{"compound": "CuGaO₂ with Mg impurities at 10^20.7 cm⁻³, obtained under growth conditions of T = 1000 °C, anion share 0.6 and Cu share 1", "method": "r²SCAN", "log10 of the holes per cm³": 20.09, "log10 of the compensating charge per cm³": 15.1}